Relaxed structures from a DFT study of the etch step (*O)SiCl3 + Cl2(g) → *OCl + SiCl4(g) (Cl2 breaking the last Si-O back bond; once the site has reacted with 2 HCl) on α-cristobalite SiO2(101) with 4.9 single silanols per nm²

They can include metastable forms, forms that only their symmetry keeps from distorting, and reference structures, such as a clean host or a free molecule. Many lattices were held, and may come from another functional. Learned potentials proposed many of the starting structures, and made any amorphous part.

A slab (5 Cl, 17 H, 63 O and 32 Si atoms), relaxed in r2SCAN+rVV10 with the first 40 atoms held:
117
Lattice="12.8567 0 0 -2.0524 12.6918 0 0 0 27.5" pbc="T T F"
H 7.08 2.814 6
H 3.353 5.987 6
H -0.375 9.16 6
H 8.755 12.333 6
H 1.73 0.184 6.474
H 10.859 3.357 6.474
H 7.132 6.53 6.474
H 3.405 9.703 6.474
O 5.86 1.102 7.332
O 2.133 4.275 7.332
O 11.262 7.448 7.332
O 7.535 10.621 7.332
Si 6.589 2.542 7.355
Si 2.862 5.715 7.355
Si -0.866 8.888 7.355
Si 8.264 12.061 7.355
Si 2.254 0.295 7.843
O 9.267 0.518 7.773
Si 11.383 3.467 7.843
O 5.539 3.691 7.773
Si 7.656 6.64 7.843
O 1.812 6.864 7.773
Si 3.929 9.813 7.843
O 10.941 10.037 7.773
O 0 2.816 7.898
O 9.129 5.989 7.898
O 5.402 9.162 7.898
O 1.675 12.335 7.898
Si 5.232 0.017 8.345
O 2.383 1.84 8.29
Si 1.505 3.19 8.345
O 11.512 5.013 8.29
Si 10.634 6.363 8.345
O 7.785 8.186 8.29
Si 6.907 9.536 8.345
O 4.058 11.358 8.29
O 7.806 2.577 8.414
O 4.078 5.75 8.414
O 0.351 8.923 8.414
O 9.481 12.096 8.414
Si 10.776 11.237 8.847
Si 9.105 1.719 8.854
O 10.408 2.671 8.869
Si 5.378 4.892 8.852
O 6.679 5.85 8.862
Si 1.651 8.065 8.856
O 2.954 9.021 8.864
O -0.775 12.189 8.866
O 5.262 0.609 9.849
O 1.547 3.88 9.802
O 10.667 7.05 9.804
O 6.947 10.154 9.83
O 5.2 4.299 10.342
O 10.528 10.656 10.333
O 8.918 1.136 10.37
O 1.455 7.504 10.358
H 5.454 12.034 10.935
O 0.137 2.224 11.214
O 9.097 5.503 11.193
Si 9.959 6.87 11.235
Si 4.513 0.443 11.277
Si 0.886 3.658 11.25
O 5.403 8.604 11.347
Si 6.215 9.995 11.263
O 1.619 11.743 11.253
O 5.182 11.243 11.421
O 3.537 1.717 11.501
O -0.157 4.851 11.568
O 8.988 8.117 11.556
Si 9.49 1.503 11.853
Si 5.674 4.552 11.873
Si 1.907 7.736 11.9
Si 11.031 10.892 11.85
O 10.937 0.853 12.103
O 9.613 3.094 12.075
O 7.157 3.963 12.131
O -0.395 10.182 12.06
O 5.762 6.13 12.193
O 3.367 7.113 12.166
O -1.623 12.462 12.161
Si 12.501 1.168 12.344
Si 8.693 4.405 12.318
O 2.003 9.307 12.269
Si 1.125 10.661 12.35
O 2.039 3.7 12.385
O 11.107 6.822 12.375
Si 4.914 7.488 12.427
O 7.37 10.051 12.396
O 5.555 0.485 12.512
H 4.112 12.423 12.552
Si 3.346 2.794 12.703
Si -0.424 5.96 12.722
Si 8.693 9.19 12.736
O 4.631 3.769 12.83
O 0.835 6.965 12.843
O 8.457 0.845 12.915
O 9.954 10.209 12.857
O -0.084 1.808 13.814
O 8.961 5.028 13.797
O 1.278 11.404 13.791
O 5.103 8.042 13.934
H 0.835 1.767 14.127
O 2.984 2.023 14.093
H 9.88 4.997 14.108
O -0.802 5.218 14.124
O 8.372 8.43 14.137
H 6.002 8.225 14.236
H 3.461 1.202 14.271
H -0.369 4.379 14.321
H 8.737 7.547 14.273
Si 8.204 0.692 14.499
H 0.967 10.939 14.572
Cl 5.299 11.582 14.852
Cl 6.989 2.163 15.158
Cl 11.031 11.251 15.305
Cl 9.971 0.801 15.483
Cl -0.821 12.475 16.519

A slab (5 Cl, 17 H, 63 O and 32 Si atoms), relaxed in r2SCAN+rVV10 with the first 40 atoms held:
117
Lattice="12.8567 0 0 -2.0524 12.6918 0 0 0 27.5" pbc="T T F"
H 7.08 2.814 6
H 3.353 5.987 6
H -0.375 9.16 6
H 8.755 12.333 6
H 1.73 0.184 6.474
H 10.859 3.357 6.474
H 7.132 6.53 6.474
H 3.405 9.703 6.474
O 5.86 1.102 7.332
O 2.133 4.275 7.332
O 11.262 7.448 7.332
O 7.535 10.621 7.332
Si 6.589 2.542 7.355
Si 2.862 5.715 7.355
Si -0.866 8.888 7.355
Si 8.264 12.061 7.355
Si 2.254 0.295 7.843
O 9.267 0.518 7.773
Si 11.383 3.467 7.843
O 5.539 3.691 7.773
Si 7.656 6.64 7.843
O 1.812 6.864 7.773
Si 3.929 9.813 7.843
O 10.941 10.037 7.773
O 0 2.816 7.898
O 9.129 5.989 7.898
O 5.402 9.162 7.898
O 1.675 12.335 7.898
Si 5.232 0.017 8.345
O 2.383 1.84 8.29
Si 1.505 3.19 8.345
O 11.512 5.013 8.29
Si 10.634 6.363 8.345
O 7.785 8.186 8.29
Si 6.907 9.536 8.345
O 4.058 11.358 8.29
O 7.806 2.577 8.414
O 4.078 5.75 8.414
O 0.351 8.923 8.414
O 9.481 12.096 8.414
Si 9.096 1.718 8.847
O 10.408 2.662 8.873
Si 5.38 4.893 8.851
O 6.679 5.852 8.861
Si 1.65 8.064 8.854
O 2.953 9.021 8.865
Si 10.778 11.24 8.855
O -0.773 12.191 8.865
O 5.267 0.606 9.85
O 1.571 3.858 9.813
O 10.666 7.044 9.807
O 6.962 10.157 9.827
O 8.826 1.126 10.343
O 5.222 4.295 10.339
O 1.453 7.478 10.346
O 10.556 10.702 10.362
H 5.427 11.985 10.892
O 0.228 2.169 11.24
O 9.194 5.4 11.189
Si 9.989 6.809 11.246
Si 4.549 0.449 11.296
Si 0.947 3.618 11.277
O 5.426 8.58 11.319
Si 6.236 9.972 11.259
O 1.67 11.739 11.292
O 5.196 11.213 11.429
O 3.564 1.711 11.537
O -0.125 4.79 11.588
O 8.972 8.014 11.594
O 10.962 0.746 11.805
Si 9.5 1.408 11.791
Si 5.718 4.546 11.863
Si 1.933 7.693 11.881
Si 11.048 10.871 11.896
O 9.617 2.979 12.12
O 7.194 3.937 12.118
O 3.399 7.068 12.116
O -0.357 10.195 12.075
O 5.822 6.125 12.179
O 2.032 9.264 12.244
Si 12.452 1.13 12.299
Si 8.74 4.328 12.321
O -1.651 12.424 12.341
O 2.085 3.679 12.423
O 11.154 6.787 12.369
Si 4.939 7.463 12.398
O 7.392 10.005 12.394
Si 1.177 10.63 12.361
O 5.617 0.528 12.508
H 4.174 12.469 12.575
Si 3.405 2.789 12.748
Si -0.386 5.916 12.726
Si 8.706 9.126 12.747
O 4.676 3.787 12.829
O 0.878 6.919 12.839
O 8.599 0.652 12.912
O 9.984 10.115 12.852
O 12.464 1.915 13.727
O 9.007 4.973 13.793
O 1.383 11.312 13.824
O 5.094 8.027 13.906
H 9.928 4.959 14.098
O -0.758 5.177 14.133
O 3.169 2.044 14.168
H 5.987 8.218 14.221
O 8.369 8.392 14.161
H 3.663 1.225 14.296
H -0.373 4.302 14.271
H 8.69 7.49 14.28
Si 8.559 0.292 14.476
H 12.487 1.373 14.524
H 1.199 10.771 14.597
Cl 5.151 11.526 14.816
Cl 8.319 12.292 15.1
Cl 8.082 1.948 15.531
Cl 1.344 0.138 15.891
Cl -1.312 10.935 15.974

A slab (5 Cl, 17 H, 63 O and 32 Si atoms), relaxed in r2SCAN+rVV10 with the first 40 atoms held:
117
Lattice="12.8567 0 0 -2.0524 12.6918 0 0 0 27.5" pbc="T T F"
H 7.08 2.814 6
H 3.353 5.987 6
H -0.375 9.16 6
H 8.755 12.333 6
H 1.73 0.184 6.474
H 10.859 3.357 6.474
H 7.132 6.53 6.474
H 3.405 9.703 6.474
O 5.86 1.102 7.332
O 2.133 4.275 7.332
O 11.262 7.448 7.332
O 7.535 10.621 7.332
Si 6.589 2.542 7.355
Si 2.862 5.715 7.355
Si -0.866 8.888 7.355
Si 8.264 12.061 7.355
Si 2.254 0.295 7.843
O 9.267 0.518 7.773
Si 11.383 3.467 7.843
O 5.539 3.691 7.773
Si 7.656 6.64 7.843
O 1.812 6.864 7.773
Si 3.929 9.813 7.843
O 10.941 10.037 7.773
O 0 2.816 7.898
O 9.129 5.989 7.898
O 5.402 9.162 7.898
O 1.675 12.335 7.898
Si 5.232 0.017 8.345
O 2.383 1.84 8.29
Si 1.505 3.19 8.345
O 11.512 5.013 8.29
Si 10.634 6.363 8.345
O 7.785 8.186 8.29
Si 6.907 9.536 8.345
O 4.058 11.358 8.29
O 7.806 2.577 8.414
O 4.078 5.75 8.414
O 0.351 8.923 8.414
O 9.481 12.096 8.414
Si 5.377 4.89 8.845
Si 10.776 11.237 8.848
Si 9.102 1.717 8.862
O 10.409 2.666 8.87
O 6.676 5.85 8.861
Si 1.652 8.066 8.858
O 2.955 9.023 8.864
O -0.773 12.187 8.866
O 5.264 0.624 9.843
O 1.551 3.9 9.791
O 10.682 7.062 9.797
O 6.926 10.149 9.833
O 5.197 4.25 10.313
O 10.513 10.674 10.336
O 8.918 1.149 10.397
O 1.477 7.511 10.366
H 5.505 12.093 11.046
O 9.046 5.563 11.147
O 0.151 2.24 11.196
Si 0.881 3.685 11.235
Si 9.954 6.9 11.22
Si 4.505 0.526 11.27
Si 6.243 10.012 11.288
O 1.695 11.786 11.331
O 3.46 1.761 11.43
O 5.407 8.643 11.442
O -0.174 4.869 11.539
O 9.01 8.166 11.535
O 5.217 11.273 11.473
Si 5.673 4.529 11.835
Si 11.049 10.909 11.844
Si 9.519 1.574 11.858
Si 1.913 7.74 11.914
O 9.642 3.173 11.993
O -0.358 10.226 11.983
O 10.957 0.91 12.124
O 7.158 3.948 12.106
O 5.767 6.118 12.082
O 3.373 7.123 12.206
O -1.614 12.479 12.166
Si 12.532 1.195 12.341
Si 8.679 4.451 12.266
O 2.007 9.31 12.293
O 2.023 3.749 12.38
O 11.089 6.818 12.371
Si 4.934 7.452 12.449
O 7.421 10.097 12.388
Si 1.145 10.674 12.374
O 5.52 0.805 12.497
H 6.204 0.171 12.735
Si 3.324 2.82 12.662
Si -0.435 5.963 12.71
Si 8.734 9.221 12.737
O 4.619 3.778 12.803
O 0.825 6.969 12.837
O 10.005 10.217 12.871
O 8.534 0.991 13.029
O 8.929 5.091 13.74
O -0.024 1.839 13.801
Cl 4.394 10.808 13.944
O 1.191 11.358 13.85
O 2.961 2.032 14.045
O 5.184 7.834 13.999
H 0.905 1.8 14.089
H 9.825 4.995 14.097
O -0.8 5.203 14.106
O 8.378 8.431 14.114
H 3.468 1.232 14.234
H 8.765 7.557 14.245
H -0.37 4.357 14.282
H 6.09 8.051 14.259
Si 8.695 0.952 14.645
H 1.535 10.842 14.587
Cl 9.97 2.392 15.291
Cl 7.405 11.876 15.255
Cl 6.89 1.291 15.485
Cl 3.701 10.393 15.769

A slab (5 Cl, 17 H, 63 O and 32 Si atoms), relaxed in r2SCAN+rVV10 with the first 40 atoms held:
117
Lattice="12.8567 0 0 -2.0524 12.6918 0 0 0 27.5" pbc="T T F"
H 7.08 2.814 6
H 3.353 5.987 6
H -0.375 9.16 6
H 8.755 12.333 6
H 1.73 0.184 6.474
H 10.859 3.357 6.474
H 7.132 6.53 6.474
H 3.405 9.703 6.474
O 5.86 1.102 7.332
O 2.133 4.275 7.332
O 11.262 7.448 7.332
O 7.535 10.621 7.332
Si 6.589 2.542 7.355
Si 2.862 5.715 7.355
Si -0.866 8.888 7.355
Si 8.264 12.061 7.355
Si 2.254 0.295 7.843
O 9.267 0.518 7.773
Si 11.383 3.467 7.843
O 5.539 3.691 7.773
Si 7.656 6.64 7.843
O 1.812 6.864 7.773
Si 3.929 9.813 7.843
O 10.941 10.037 7.773
O 0 2.816 7.898
O 9.129 5.989 7.898
O 5.402 9.162 7.898
O 1.675 12.335 7.898
Si 5.232 0.017 8.345
O 2.383 1.84 8.29
Si 1.505 3.19 8.345
O 11.512 5.013 8.29
Si 10.634 6.363 8.345
O 7.785 8.186 8.29
Si 6.907 9.536 8.345
O 4.058 11.358 8.29
O 7.806 2.577 8.414
O 4.078 5.75 8.414
O 0.351 8.923 8.414
O 9.481 12.096 8.414
Si 9.105 1.719 8.854
O 10.408 2.672 8.87
Si 5.378 4.892 8.852
O 6.679 5.85 8.862
Si 1.65 8.065 8.854
O 2.953 9.022 8.864
Si 10.777 11.237 8.85
O -0.775 12.19 8.864
O 1.545 3.878 9.803
O 10.663 7.049 9.805
O 6.949 10.157 9.828
O 5.255 0.604 9.851
O 5.204 4.299 10.343
O 10.536 10.671 10.341
O 8.919 1.132 10.368
O 1.457 7.493 10.353
H 5.451 12.03 10.913
O 0.147 2.212 11.218
O 9.097 5.504 11.202
Si 9.957 6.873 11.239
Si 4.506 0.447 11.281
Si 0.885 3.653 11.251
O 5.402 8.607 11.34
Si 6.217 9.997 11.259
O 1.596 11.756 11.268
O 5.181 11.246 11.412
O 3.541 1.728 11.505
O -0.164 4.841 11.568
O 8.987 8.119 11.56
Si 9.493 1.5 11.849
Si 5.681 4.555 11.872
Si 1.913 7.722 11.893
Si 11.033 10.89 11.867
O 10.94 0.85 12.102
O 9.615 3.089 12.068
O 7.16 3.959 12.134
O -0.389 10.183 12.066
O 5.775 6.134 12.186
O 3.375 7.103 12.161
O -1.62 12.457 12.204
Si 8.696 4.401 12.321
O 2.013 9.295 12.255
Si 12.502 1.166 12.354
O 2.037 3.706 12.387
O 11.11 6.823 12.374
Si 4.92 7.487 12.42
O 7.368 10.057 12.394
Si 1.134 10.647 12.355
O 5.558 0.483 12.507
H 4.118 12.422 12.526
Si 3.349 2.806 12.705
Si -0.425 5.955 12.72
Si 8.693 9.197 12.74
O 4.633 3.781 12.832
O 0.842 6.954 12.838
O 8.46 0.842 12.914
O 9.954 10.206 12.861
O -0.097 1.824 13.82
O 8.966 5.008 13.805
O 1.311 11.343 13.817
O 5.11 8.045 13.926
H 0.822 1.789 14.132
O 2.988 2.041 14.098
H 9.887 4.988 14.11
O -0.803 5.217 14.125
O 8.34 8.434 14.132
H 6.014 8.21 14.225
H 3.509 1.256 14.309
H -0.369 4.379 14.324
H 8.75 7.579 14.305
Si 8.195 0.667 14.49
H 1.435 10.765 14.575
Cl 5.276 11.539 14.789
Cl 6.974 2.12 15.169
Cl 9.946 0.727 15.499
Cl 4.002 11.995 17.588
Cl 3.28 12.304 19.424

A slab (1 Cl, 17 H, 63 O and 31 Si atoms), relaxed in r2SCAN+rVV10 with the first 40 atoms held:
112
Lattice="12.8567 0 0 -2.0524 12.6918 0 0 0 27.5" pbc="T T F"
H 7.08 2.814 6
H 3.353 5.987 6
H -0.375 9.16 6
H 8.755 12.333 6
H 1.73 0.184 6.474
H 10.859 3.357 6.474
H 7.132 6.53 6.474
H 3.405 9.703 6.474
O 5.86 1.102 7.332
O 2.133 4.275 7.332
O 11.262 7.448 7.332
O 7.535 10.621 7.332
Si 6.589 2.542 7.355
Si 2.862 5.715 7.355
Si -0.866 8.888 7.355
Si 8.264 12.061 7.355
Si 2.254 0.295 7.843
O 9.267 0.518 7.773
Si 11.383 3.467 7.843
O 5.539 3.691 7.773
Si 7.656 6.64 7.843
O 1.812 6.864 7.773
Si 3.929 9.813 7.843
O 10.941 10.037 7.773
O 0 2.816 7.898
O 9.129 5.989 7.898
O 5.402 9.162 7.898
O 1.675 12.335 7.898
Si 5.232 0.017 8.345
O 2.383 1.84 8.29
Si 1.505 3.19 8.345
O 11.512 5.013 8.29
Si 10.634 6.363 8.345
O 7.785 8.186 8.29
Si 6.907 9.536 8.345
O 4.058 11.358 8.29
O 7.806 2.577 8.414
O 4.078 5.75 8.414
O 0.351 8.923 8.414
O 9.481 12.096 8.414
Si 9.108 1.724 8.837
O 10.408 2.678 8.868
Si 5.378 4.892 8.853
O 6.682 5.844 8.864
Si 1.651 8.065 8.854
O 2.955 9.018 8.866
Si 10.779 11.237 8.852
O -0.774 12.192 8.865
O 5.266 0.634 9.843
O 1.525 3.855 9.812
O 10.657 7.017 9.819
O 6.905 10.154 9.833
O 8.946 1.149 10.348
O 5.194 4.292 10.343
O 10.563 10.67 10.348
O 1.445 7.492 10.35
O 0.08 2.198 11.235
O 9.092 5.459 11.232
Si 4.507 0.423 11.253
Si 0.852 3.624 11.253
Si 9.958 6.831 11.255
O 5.574 8.383 11.258
Si 6.211 9.877 11.273
O 1.691 11.69 11.253
O 3.427 1.628 11.444
O -0.182 4.819 11.573
O 8.991 8.077 11.576
O 5.017 10.911 11.586
Si 9.496 1.485 11.821
Si 5.656 4.455 11.887
Si 1.927 7.693 11.886
Si 11.05 10.888 11.877
H 5.224 11.746 12.022
O 9.611 3.053 12.14
O 7.148 3.858 12.121
O 3.396 7.069 12.101
O -0.356 10.227 12.098
O 10.899 0.807 12.18
O -1.639 12.458 12.227
Si 8.668 4.359 12.344
O 5.739 5.996 12.326
O 2.029 9.256 12.278
Si 12.469 1.153 12.388
O 2.015 3.656 12.381
O 11.112 6.792 12.39
Si 4.947 7.406 12.398
O 7.386 10.019 12.384
Si 1.184 10.625 12.368
O 5.514 0.487 12.528
H 6.331 1.003 12.493
O 8.289 0.757 12.726
Si 3.287 2.691 12.665
Si -0.417 5.931 12.732
Si 8.711 9.171 12.743
O 4.624 3.596 12.794
O 0.864 6.912 12.831
O 9.977 10.176 12.855
O -0.129 1.82 13.848
O 8.892 4.975 13.832
O 1.329 11.31 13.844
O 5.091 8.067 13.868
O 2.901 1.913 14.047
H 0.795 1.789 14.15
O -0.781 5.195 14.141
O 8.37 8.425 14.148
H 3.287 1.037 14.18
H 9.805 4.952 14.156
H 5.986 8.236 14.19
H -0.361 4.346 14.323
H 8.774 7.568 14.322
H 2.175 11.167 14.281
Cl 8.554 0.842 14.397

A slab (1 Cl, 17 H, 63 O and 31 Si atoms), relaxed in r2SCAN+rVV10 with the first 40 atoms held:
112
Lattice="12.8567 0 0 -2.0524 12.6918 0 0 0 27.5" pbc="T T F"
H 7.08 2.814 6
H 3.353 5.987 6
H -0.375 9.16 6
H 8.755 12.333 6
H 1.73 0.184 6.474
H 10.859 3.357 6.474
H 7.132 6.53 6.474
H 3.405 9.703 6.474
O 5.86 1.102 7.332
O 2.133 4.275 7.332
O 11.262 7.448 7.332
O 7.535 10.621 7.332
Si 6.589 2.542 7.355
Si 2.862 5.715 7.355
Si -0.866 8.888 7.355
Si 8.264 12.061 7.355
Si 2.254 0.295 7.843
O 9.267 0.518 7.773
Si 11.383 3.467 7.843
O 5.539 3.691 7.773
Si 7.656 6.64 7.843
O 1.812 6.864 7.773
Si 3.929 9.813 7.843
O 10.941 10.037 7.773
O 0 2.816 7.898
O 9.129 5.989 7.898
O 5.402 9.162 7.898
O 1.675 12.335 7.898
Si 5.232 0.017 8.345
O 2.383 1.84 8.29
Si 1.505 3.19 8.345
O 11.512 5.013 8.29
Si 10.634 6.363 8.345
O 7.785 8.186 8.29
Si 6.907 9.536 8.345
O 4.058 11.358 8.29
O 7.806 2.577 8.414
O 4.078 5.75 8.414
O 0.351 8.923 8.414
O 9.481 12.096 8.414
Si 9.107 1.721 8.845
Si 10.777 11.238 8.847
O 10.408 2.678 8.865
Si 5.379 4.891 8.854
O 6.681 5.847 8.864
Si 1.651 8.066 8.852
O 2.955 9.022 8.872
O -0.773 12.188 8.867
O 5.255 0.623 9.843
O 1.539 3.853 9.815
O 10.665 7.024 9.815
O 6.899 10.163 9.831
O 5.2 4.293 10.345
O 10.539 10.656 10.333
O 8.955 1.145 10.354
O 1.45 7.496 10.351
O 0.135 2.17 11.236
O 9.142 5.424 11.217
Si 4.562 0.437 11.289
Si 0.884 3.606 11.262
Si 9.976 6.812 11.253
O 5.582 8.361 11.257
Si 6.211 9.86 11.263
O 1.761 11.679 11.31
O 3.453 1.605 11.513
O -0.155 4.798 11.591
O 8.986 8.04 11.582
O 5.024 10.928 11.561
Si 9.517 1.451 11.832
H 4.166 10.531 11.753
Si 5.688 4.44 11.885
Si 1.942 7.683 11.883
Si 11.056 10.851 11.851
O -0.346 10.161 12.01
O 10.944 0.784 12.141
O 7.181 3.856 12.097
O 3.41 7.057 12.089
O 9.641 3.022 12.158
O -1.604 12.413 12.217
Si 8.702 4.332 12.335
O 5.772 5.985 12.33
O 2.06 9.255 12.282
Si 12.508 1.116 12.375
O 2.041 3.646 12.395
O 11.136 6.785 12.383
Si 4.965 7.377 12.397
O 7.388 10.008 12.367
Si 1.168 10.608 12.363
H 6.516 0.34 12.454
O 5.588 0.613 12.516
Si 3.324 2.702 12.703
Si -0.398 5.921 12.735
Si 8.709 9.151 12.734
O 8.367 0.699 12.767
O 4.646 3.623 12.81
O 0.878 6.915 12.834
O 9.991 10.14 12.842
O -0.09 1.766 13.843
O 8.912 4.98 13.815
O 1.282 11.308 13.829
O 5.084 8.065 13.858
H 0.834 1.744 14.143
O 2.948 1.963 14.109
O 8.365 8.415 14.144
H 9.817 4.939 14.159
O -0.754 5.205 14.155
H 5.972 8.25 14.19
H 3.45 1.165 14.316
H -0.328 4.361 14.344
H 8.714 7.527 14.285
Cl 8.661 0.843 14.424
H 1.145 10.756 14.603

A slab (1 Cl, 17 H, 63 O and 31 Si atoms), relaxed in r2SCAN+rVV10 with the first 40 atoms held:
112
Lattice="12.8567 0 0 -2.0524 12.6918 0 0 0 27.5" pbc="T T F"
H 7.08 2.814 6
H 3.353 5.987 6
H -0.375 9.16 6
H 8.755 12.333 6
H 1.73 0.184 6.474
H 10.859 3.357 6.474
H 7.132 6.53 6.474
H 3.405 9.703 6.474
O 5.86 1.102 7.332
O 2.133 4.275 7.332
O 11.262 7.448 7.332
O 7.535 10.621 7.332
Si 6.589 2.542 7.355
Si 2.862 5.715 7.355
Si -0.866 8.888 7.355
Si 8.264 12.061 7.355
Si 2.254 0.295 7.843
O 9.267 0.518 7.773
Si 11.383 3.467 7.843
O 5.539 3.691 7.773
Si 7.656 6.64 7.843
O 1.812 6.864 7.773
Si 3.929 9.813 7.843
O 10.941 10.037 7.773
O 0 2.816 7.898
O 9.129 5.989 7.898
O 5.402 9.162 7.898
O 1.675 12.335 7.898
Si 5.232 0.017 8.345
O 2.383 1.84 8.29
Si 1.505 3.19 8.345
O 11.512 5.013 8.29
Si 10.634 6.363 8.345
O 7.785 8.186 8.29
Si 6.907 9.536 8.345
O 4.058 11.358 8.29
O 7.806 2.577 8.414
O 4.078 5.75 8.414
O 0.351 8.923 8.414
O 9.481 12.096 8.414
Si 9.11 1.725 8.84
Si 10.776 11.237 8.849
O 10.409 2.68 8.867
Si 5.379 4.892 8.852
O 6.68 5.848 8.863
Si 1.65 8.065 8.853
O 2.953 9.02 8.866
O -0.775 12.189 8.866
O 1.534 3.862 9.81
O 10.672 7.027 9.812
O 6.907 10.154 9.835
O 5.248 0.601 9.855
O 5.204 4.292 10.341
O 1.445 7.481 10.346
O 10.528 10.662 10.336
O 8.97 1.16 10.355
O 0.153 2.169 11.237
O 9.135 5.427 11.196
Si 9.97 6.815 11.241
Si 4.485 0.429 11.27
Si 0.878 3.619 11.257
O 5.437 8.51 11.286
Si 6.208 9.933 11.281
O 1.619 11.712 11.26
O 3.486 1.697 11.456
O -0.184 4.793 11.58
O 8.978 8.042 11.562
O 5.143 11.112 11.609
Si 9.528 1.486 11.832
H 5.567 11.964 11.811
Si 5.676 4.508 11.877
Si 1.912 7.686 11.884
Si 11.031 10.847 11.862
O -0.385 10.144 12.039
O 7.16 3.918 12.133
O 3.374 7.061 12.13
O 10.949 0.826 12.161
O 9.612 3.047 12.188
O 5.767 6.076 12.236
O -1.622 12.41 12.228
Si 8.688 4.372 12.345
O 2.011 9.255 12.266
Si 1.134 10.608 12.339
Si 12.521 1.128 12.384
O 2.032 3.685 12.39
O 11.115 6.782 12.384
Si 4.919 7.444 12.399
O 7.387 9.981 12.393
O 5.455 0.532 12.566
O 8.363 0.694 12.717
Si 3.33 2.756 12.679
Si -0.421 5.914 12.73
Si 8.708 9.123 12.742
O 4.631 3.705 12.815
O 0.849 6.908 12.831
H 3.905 12.433 12.793
O 9.968 10.136 12.852
O -0.066 1.784 13.848
O 8.926 5.044 13.81
O 1.297 11.319 13.8
O 5.083 8.047 13.892
H 0.862 1.77 14.137
O 2.961 1.969 14.061
H 9.838 5.004 14.139
O -0.786 5.187 14.143
O 8.388 8.357 14.14
H 3.456 1.155 14.226
H 8.693 7.446 14.235
H 5.981 8.22 14.203
H -0.367 4.338 14.328
Cl 8.615 0.682 14.383
H 1.247 10.748 14.571

A slab (1 Cl, 17 H, 63 O and 31 Si atoms), relaxed in r2SCAN+rVV10 with the first 40 atoms held:
112
Lattice="12.8567 0 0 -2.0524 12.6918 0 0 0 27.5" pbc="T T F"
H 7.08 2.814 6
H 3.353 5.987 6
H -0.375 9.16 6
H 8.755 12.333 6
H 1.73 0.184 6.474
H 10.859 3.357 6.474
H 7.132 6.53 6.474
H 3.405 9.703 6.474
O 5.86 1.102 7.332
O 2.133 4.275 7.332
O 11.262 7.448 7.332
O 7.535 10.621 7.332
Si 6.589 2.542 7.355
Si 2.862 5.715 7.355
Si -0.866 8.888 7.355
Si 8.264 12.061 7.355
Si 2.254 0.294 7.843
O 9.266 0.518 7.774
Si 11.383 3.467 7.843
O 5.539 3.691 7.774
Si 7.656 6.64 7.843
O 1.812 6.864 7.774
Si 3.929 9.813 7.843
O 10.942 10.037 7.774
O 0 2.816 7.898
O 9.129 5.989 7.898
O 5.402 9.162 7.898
O 1.675 12.335 7.898
Si 5.232 0.017 8.345
O 2.383 1.84 8.29
Si 1.505 3.19 8.345
O 11.512 5.013 8.29
Si 10.634 6.363 8.345
O 7.785 8.186 8.29
Si 6.907 9.536 8.345
O 4.058 11.358 8.29
O 7.806 2.577 8.414
O 4.078 5.75 8.414
O 0.351 8.923 8.414
O 9.48 12.096 8.414
Si 9.107 1.721 8.846
Si 10.777 11.237 8.85
O 10.409 2.673 8.87
Si 5.379 4.892 8.853
O 6.679 5.85 8.862
Si 1.651 8.066 8.855
O 2.954 9.022 8.865
O -0.774 12.189 8.865
O 1.534 3.873 9.805
O 10.658 7.042 9.808
O 6.939 10.159 9.828
O 5.274 0.596 9.857
O 5.209 4.29 10.34
O 10.535 10.667 10.339
O 8.931 1.127 10.355
O 1.454 7.499 10.355
H 5.369 11.98 10.887
O 0.115 2.22 11.231
O 9.084 5.504 11.214
Si 9.948 6.872 11.241
Si 4.513 0.467 11.286
Si 0.867 3.655 11.252
O 5.42 8.577 11.332
Si 6.205 9.987 11.26
O 1.634 11.759 11.293
O 5.141 11.208 11.422
O 3.498 1.723 11.464
O -0.174 4.851 11.564
O 8.981 8.121 11.557
Si 9.499 1.509 11.828
Si 5.673 4.535 11.876
Si 1.91 7.725 11.895
Si 11.031 10.891 11.862
O 10.925 0.849 12.143
O 9.615 3.092 12.065
O -0.384 10.196 12.059
O 7.153 3.945 12.151
O 5.762 6.111 12.197
O 3.371 7.101 12.158
O -1.631 12.461 12.195
Si 8.687 4.397 12.332
O 2.008 9.295 12.269
Si 12.493 1.166 12.369
O 2.019 3.703 12.388
O 11.101 6.826 12.378
Si 4.919 7.474 12.419
O 7.358 10.055 12.394
Si 1.14 10.653 12.363
O 5.515 0.616 12.542
H 6.283 0.035 12.618
Si 3.327 2.788 12.681
Si -0.431 5.961 12.719
Si 8.687 9.2 12.736
O 8.356 0.805 12.799
O 4.615 3.755 12.818
O 0.836 6.957 12.838
O 9.953 10.205 12.855
O -0.095 1.806 13.839
O 8.963 4.998 13.817
O 1.294 11.349 13.83
O 5.105 8.036 13.923
H 0.832 1.785 14.132
O 2.962 2.003 14.064
H 9.885 4.978 14.115
O -0.805 5.224 14.126
O 8.343 8.436 14.131
H 3.468 1.202 14.249
H 6.007 8.213 14.221
H -0.353 4.399 14.336
H 8.753 7.58 14.297
Cl 8.666 1.024 14.443
H 1.29 10.77 14.596
